hexagonal NaBeSb in P63/mmc, partner: Mg(0001), face: (1 1 0) by r2SCAN+rVV10 → interfacial adhesion work W_adh with Mg(0001) at the r²SCAN+rVV10 level 0.95 J/m^2
orthorhombic Sr2YO3 in Immm, partner: Mg(0001), face: (0 1 0) by r2SCAN+rVV10 → interfacial adhesion work W_adh with Mg(0001) at the r²SCAN+rVV10 level 1.30 J/m^2, r2SCAN+rVV10 wetting ratio with Mg(0001) 0.92, r2SCAN+rVV10 interfacial energy with Mg(0001) -0.02 J/m^2
orthorhombic ScNiP in Pnma by r2SCAN+rVV10 → interfacial adhesion work W_adh with Mg(0001) at the r²SCAN+rVV10 level 1.35 J/m^2, r2SCAN+rVV10 interfacial energy with Mg(0001) 1.27 J/m^2, r2SCAN+rVV10 wetting ratio with Mg(0001) 0.957
tetragonal Zr3Te in I-4 by r2SCAN+rVV10 → interfacial adhesion work W_adh with Mg(0001) at the r²SCAN+rVV10 level 1.81 J/m^2, r2SCAN+rVV10 interfacial energy with Mg(0001) 0.44 J/m^2, r2SCAN+rVV10 wetting ratio with Mg(0001) 1.279
hexagonal Y3Rh2Cd3 in P-62m by r2SCAN+rVV10 → interfacial adhesion work W_adh with Mg(0001) at the r²SCAN+rVV10 level 1.82 J/m^2, r2SCAN+rVV10 wetting ratio with Mg(0001) 1.284
rhombohedral Hf4N3 in R-3m by r2SCAN+rVV10 → interfacial adhesion work W_adh with Mg(0001) at the r²SCAN+rVV10 level 1.66 J/m^2, r2SCAN+rVV10 interfacial energy with Mg(0001) 1.12 J/m^2, r2SCAN+rVV10 wetting ratio with Mg(0001) 1.17